Computed values

At the r2SCAN level, LaRuC2 in Cmcm (+4.5% shear deformation between [001] and [100]) shows a mean distance to the nearest neighbour of 1.872 Å, a shortest distance from Ru to its first shell of neighbours of 2.102 Å and a longest distance from Ru to its first shell of neighbours of 2.214 Å.
According to PBE0, Yb4Bi2O in I4/mmm (remark: 4f levels left out) has a theoretical band gap of 1.69 eV.
At the r2SCAN level, Hf4FeZn in P4/mmm shows a density of states within about 0.2 eV of the Fermi level of 0.534 states/eV per atom.
According to PBEsol, Ag2B2SSe3 in P1 (P1 order with 50% unlike pairs) has a hole mass (harmonic mean over directions) of 0.361 m_e and an energy relative to the C2 order with 50% unlike pairs of 1.907 meV/atom.